Calculations on a sheet of ZrCl with PBE+D3(BJ) yield a lattice constant a of 3.396 Å, a mean distance to the nearest neighbour of 2.625 Å and a height between the outermost atoms of 5.867 Å.

Calculations on a free-standing 2D crystal of TaSTe (double layer, interlayer rotation 180°, S–S eclipsed across the interface) with DFT (PBEsol) (remark: doubtful) yield a work function of 4.3 eV.